Simulation summary

When tetragonal Cs2MnF2Cl4(100) surface (I4/mmm) (film thickness 10.3 Å) is calculated with HISS, the electron affinity (EA) is 5.93 eV.